Computed values

Crystal	Space group	System	Functional	Remark	Result
B-Ta₂O₅	-	Ar interstitial	r2SCAN meta-GGA	-	Q_Bader(Ar), q = 0 -0.05 e
rutile TiO2	P42/mnm	interstitial Ar	r2SCAN meta-GGA	-	Q_Bader(Ar), q = 0 -0.02 e
sapphire (Al₂O₃)	-	Ar interstitial	r2SCAN meta-GGA	may be far off, from a poor partition	Q_Bader(Ar), q = +3 -0.10 e; Q_Bader(Ar), q = 0 -0.20 e; Q_Bader(Ar), q = -2 -0.24 e
C-type Y₂O₃	-	Ar interstitial	r2SCAN meta-GGA	the guest may have taken a host atom's site	Q_Bader(Ar), q = +2 -0.04 e